DFT results

4H-silicon carbide (#186), N(C)-Si(C) pair, 4H polytype, charge -1, on the C site with 4 Si at 1.89 Å and the C site with 4 Si at 1.88 to 1.90 Å; r2SCAN (remark: such values missed their lab check); initial-state contribution to the C 1s XPS binding-energy shift from the pristine crystal, averaged over 2 atoms 2.7 Å from the defect centre: -0.27 eV; initial-state contribution to the C 1s XPS binding-energy shift from the pristine crystal, averaged over 2 atoms 2.9 Å from the defect centre: -0.65 eV; initial-state contribution to the C 1s XPS binding-energy shift from the pristine crystal, averaged over 2 atoms 3.9 Å from the defect centre: -0.36 eV; C 1s binding energy shift relative to defect-free bulk in the initial-state approximation (single atom 4.4 Å from the defect centre): -0.46 eV